First-principles data

The Al$_{\mathrm{Sn}}$ defect (site 2 of 2) in AgSn$_2$As$_3$ (#9) (1 out of 12) was studied in TM (remark: doubtful: it includes the strain energy of another functional's geometry), where its substitution energy equals -0.37 eV.
Te substituting for Se (next to 1 Ag, 2 Sc and 1 Zr) in ScAgZrSe4 (Imma) (1 in 32) was studied in DFT (LDA) (remark: doubtful: it includes the strain energy of another functional's geometry), where its substitution energy equals 0.82 eV.
Within DFT (r2SCAN), the S$_{\mathrm{Se}}$ defect (2-fold site) in Ga$_5$P$_3$Se$_3$ (#6) (1 out of 9) is found to have a substitution energy of -0.22 eV.
Within DFT (r2SCAN), Pt substituting for Sn in CoSn2 (I4/mcm) (1 in 16) is found to have a substitution energy of 0.02 eV.
The Se$_{\mathrm{P}}$ defect (6-fold site) in Mo$_2$P$_3$ (#187) (1 out of 21) was studied in MACE-MPA-0 (machine-learned potential), where its substitution energy equals 1.46 eV.
Vanadium on the Ti site in ordered Hf$_{0.5}$Ti$_{0.5}$Mn$_2$ (#216) (1 out of 4) was studied in PET-OMat-S (machine-learned potential), where its substitution energy equals 0.67 eV.
Within DFT (PBEsol), the Bi$_{\mathrm{Sb}}$ defect (4-fold site) in Ba$_3$Mg$_2$Cu$_2$Sb$_4$ (#164) (1 out of 16) is found to have a substitution energy of 0.41 eV.
The Sn$_{\mathrm{Ga}}$ defect in GaAl$_2$P$_3$ (#157) (1 out of 6) was studied in PET-MAD-S 1.6 (machine-learned potential), where its substitution energy equals 0.96 eV.
The Te$_{\mathrm{Cu}}$ defect in tetragonal SrCuO$_2$ (1 out of 8) was studied in DFT (PBEsol), where its substitution energy equals -0.02 eV.
Within r²SCAN+SOC, As substituting for Te (site 2 of 3) in Cd2ZnTe3 (Cc) (1 in 18) (remark: doubtful: it includes the strain energy of another functional's geometry) is found to have a substitution energy of 1.36 eV.
Within PET-OMat-S (machine-learned potential), the In$_{\mathrm{Pt}}$ defect (site 2 of 2) in SnPt$_4$S$_{10}$ (#2) (1 out of 8) (remark: doubtful: it includes the strain energy of another functional's geometry) is found to have a substitution energy of 0.52 eV.
Within DFT (r2SCAN), the Ti$_{\mathrm{Mn}}$ defect (site 1 of 2) in Mn$_3$Co$_4$Si (#139) (1 out of 12) (remark: doubtful) is found to have a substitution energy of -0.96 eV.
The Gd$_{\mathrm{Ag}}$ defect in AgInTe$_2$ (#122) (1 out of 8) was studied in DFT (r2SCAN) (remark: doubtful), where its substitution energy equals -0.77 eV.
The Te$_{\mathrm{Se}}$ defect (next to 3 Hf) in Hf$_2$ZrS$_4$Se$_2$ (#156) (1 out of 8) was studied in HSE06+D3(BJ), where its substitution energy equals 0.96 eV.
Ba substituting for Sr in SrZn2Al6 (P4/mmm) (1 in 4) was studied in DFT (r2SCAN), where its substitution energy equals 0.38 eV.
The P$_{\mathrm{O}}$ defect in Na$_3$WO$_4$Cl (#129) (1 out of 16) was studied in hybrid DFT (HSE06), where its substitution energy equals 5.70 eV.
The Se$_{\mathrm{S}}$ defect in Pd$_2$AgS$_3$ (#164) (1 out of 18) was studied in DFT (r2SCAN), where its substitution energy equals 0.08 eV.
Within DFT (PBEsol), Ta substituting for Cu in TiCu2Al (Fm-3m) (1 in 16) is found to have a substitution energy of 1.55 eV.
Within r²SCAN+D3(BJ)-ATM, the Si$_{\mathrm{In}}$ defect (site 2 of 5) in In$_5$Al$_2$P$_7$ (#1) (1 out of 10) (remark: doubtful) is found to have a substitution energy of 1.38 eV.
Within DFT (r2SCAN), the Pd$_{\mathrm{Pt}}$ defect (next to 8 Pt and 4 Y) in YMnPt$_6$ (#123) (1 out of 24) is found to have a substitution energy of 0.17 eV.
Within DFT (r2SCAN), the Hf$_{\mathrm{V}}$ defect in TaV$_2$Ge$_6$ (#21) (1 out of 8) is found to have a substitution energy of -0.76 eV.
As substituting for Se (site 2 of 3) in Cd2Zn4S3Se3 (Pmm2) (1 in 6) was studied in DFT (r2SCAN), where its substitution energy equals 2.14 eV.
Within PET-OMat-S (machine-learned potential), the P$_{\mathrm{Se}}$ defect in KBiSeTe (#160) (1 out of 7) is found to have a substitution energy of 1.80 eV.
Within DFT (LDA), the Pd$_{\mathrm{Cu}}$ defect in YScAgCu (#99) (1 out of 8) (remark: doubtful: it includes the strain energy of another functional's geometry) is found to have a substitution energy of -1.46 eV.
The S$_{\mathrm{B}}$ defect in ThRh$_2$B$_2$C (#139) (1 out of 10) was studied in r²SCAN+rVV10 (remark: doubtful: it includes the strain energy of another functional's geometry), where its substitution energy equals 1.26 eV.
Within DFT (r2SCAN), the Ga$_{\mathrm{Au}}$ defect in BaCa$_2$Au$_2$ (#139) (1 out of 10) is found to have a substitution energy of 0.91 eV.
The N$_{\mathrm{O}}$ defect in Cs$_4$RhO$_4$ (#87) (1 out of 16) was studied in DFT (LDA) (remark: not the ground state; doubtful: it includes the strain energy of another functional's geometry), where its substitution energy equals 3.45 eV.
Within TPSS, the Si$_{\mathrm{Ga}}$ defect in GaPSe$_3$Te (#1) (1 out of 6) (remark: doubtful: it includes the strain energy of another functional's geometry) is found to have a substitution energy of 1.30 eV.
Within hybrid DFT (HSE06), the N$_{\mathrm{O}}$ defect in UO$_2$ (#225) (1 out of 16) (remark: doubtful: it includes the strain energy of another functional's geometry) is found to have a substitution energy of 0.45 eV.
The W$_{\mathrm{Sn}}$ defect in cubic SnTe (1 out of 16) was studied in hybrid DFT (HSE06) (remark: doubtful: it includes the strain energy of another functional's geometry), where its substitution energy equals 3.30 eV.
Within hybrid DFT (HSE06), the Nb$_{\mathrm{In}}$ defect (10-fold site) in TlSe-type InTe (1 out of 16) (remark: doubtful: it includes the strain energy of another functional's geometry) is found to have a substitution energy of 3.39 eV.
Within DFT (PBEsol), the Zr$_{\mathrm{Ti}}$ defect in MoSi2-type Ti$_2$Pd (#139) (1 out of 18) is found to have a substitution energy of 0.20 eV.